DFT results

| Crystal | Space group | System | Theory | Remark | Result |
|---|---|---|---|---|---|
| CdAs2 (cadmium diarsenide) | #98 | sodium replacing cadmium (Na_Cd), 1/8 substitution | GGA-PBEsol | - | ΔE_sub 0.14 eV |
| AgCu3 | #74 | - | HSE12s | - | theoretical bandgap energy 0.00 eV |
| Sn2Ge3 | #5 | silicon replacing tin (Si_Sn) (next to 2 Ge and 2 Sn), 1/12 substitution | GGA-PBEsol | - | ΔE_sub 0.21 eV |
| Fe4Rh4Ni5 | P-1 | neutral Ni vacancy (next to 5 Fe, 4 Ni and 3 Rh), 26-atom cell | GGA-PBEsol | - | mean outward relaxation of the nearest neighbours around the defect -0.020 Å; maximum atomic displacement in the host lattice 0.061 Å |
| ZrRuFeSn | #216 | neutral iron-on-tin antisite defect (Fe_Sn), 32-atom simulation cell, with respect to the elemental phases | MS0 | doubtful: it includes the strain energy of another functional's geometry | defect formation enthalpy ΔHf 2.17 eV |
| TaPd2 | #71 | tungsten replacing palladium (W_Pd), 1/18 substitution | GGA-PBEsol | - | ΔE_sub 2.24 eV |
| OsOCl2 | Immm | F substituting for O, 1 in 9 | DFT-LDA | doubtful | electronic density of states near the Fermi level (within about 0.4 eV) 0.259 states/eV per atom |
| LuCl2Br | #12 | - | SCAN | doubtful: it includes the strain energy of another functional's geometry | E_form -2.44 eV per atom |
| Ag2InGaTe4 | #121 | (100) surface plane, 12.5 Å slab | GGA-PBEsol | - | γ_surf 0.49 J/m² |
| BaCdOS | - | slab model of the (11-20) surface, ~8 Å thick, indexed on the ordered crystal's axes | r2SCAN meta-GGA | - | ionization energy 4.74 eV |
| Pd4AgO8 | #12 | nitrogen replacing oxygen (N_O) (site 2 of 3), 1/16 substitution | GGA-PBEsol | - | ΔE_sub 1.73 eV |
| YRuSn3 | #107 | - | mBEEF | - | E_form -0.40 eV per atom |
| Nb5WC3 | #156 | chromium replacing tungsten (Cr_W), 1/4 substitution | r2SCAN meta-GGA | - | electronic density of states near the Fermi level (within about 0.4 eV) 0.412 states/eV per atom |
| La2ScRh4Ge3 | #21 | zinc replacing germanium (Zn_Ge) (5-fold site), 1/9 substitution | HSE06 hybrid DFT | doubtful: this method may have relaxed the cell to another structure than the given one | electronic density of states near the Fermi level (within about 0.4 eV) 0.380 states/eV per atom |
| Cs2RbI3 | #71 | (100) surface plane, 10.6 Å slab | HSE06 hybrid DFT | - | theoretical direct band gap 4.365 eV |
| Sr2CaP2O8 | #166 | - | MACE-MPA-0 (machine-learned potential) | - | bulk modulus B 90 GPa |
| TiAg3Zn12 | P4/mmm | In substituting for Ag (site 1 of 2), 1 in 6 | GGA-PBEsol | - | electronic density of states near the Fermi level (within about 0.4 eV) 0.344 states/eV per atom |
| MgLa2P2 | #127 | - | SevenNet-l3i5 (machine-learned potential) | - | c44 25.70 GPa; Poisson's ratio (Voigt–Reuss–Hill average) 0.331; longitudinal acoustic velocity (polycrystalline average) 4.504 km/s; transverse sound velocity vt of the polycrystalline aggregate 2.264 km/s; Debye temperature ΘD from the average sound velocity 260.2 K |
| BeAg2SiTe3Se | #1 | - | GGA-PBEsol | - | directionally averaged hole effective mass (harmonic mean) 0.211 m₀; Hill shear modulus 20.62 GPa; Young's modulus (Voigt–Reuss–Hill average) 55.06 GPa; maximum phonon frequency at Γ (simulation cell) 468.0 cm^-1; median ħω of optical transitions 3.702 eV; alloy formation enthalpy from the I-4 parent compounds BeAg2SiTe4 and BeAg2SiSe4 8.930 meV atom⁻¹ |
| Cs2MnCl6 | #225 | (110) surface plane, 7.2 Å slab | HSE06 hybrid DFT | - | ⟨dNN⟩ 2.555 Å; separation of the film's two opposite outermost atomic planes 6.647 Å; shortest interatomic distance 2.257 Å |
| MnPdO4 | P21/c | neutral Mn-on-Pd antisite, 36-atom cell | BEEF-vdW | - | theoretical HOMO-LUMO energy gap ΔEHL 0.111 eV |
| CsLaIn2Br6 | #146 | neutral lithium interstitial (Li_i), cell size N_atoms = 40 | HSE06 hybrid DFT | - | theoretical widest DOS gap near the Fermi level EF 3.252 eV; theoretical HOMO-LUMO energy gap ΔEHL 0.000 eV |
| Cs3Li2Br5 | Imm2 | neutral Li vacancy, 30-atom cell | HSE06 hybrid DFT | - | theoretical widest DOS gap near the Fermi level EF 3.538 eV; theoretical HOMO-LUMO energy gap ΔEHL 1.456 eV; M_tot per cell 1 μB; largest local magnetic moment (spin contribution) 0.405 μB |
| Fe7Al2 | #164 | neutral vacant aluminum site (Va_Al), cell size N_atoms = 36 | r2SCAN meta-GGA | - | electronic density of states near the Fermi level (within about 0.4 eV) 0.568 states/eV per atom; spin polarization near the Fermi level -35.54 %; M_tot per cell 67.33 μB; largest local magnetic moment (spin contribution) 2.696 μB |